Q: What does vdW-DF-cx give for VNb2C2 in R-3m, #166?
A: The E_f is -0.56 eV per atom.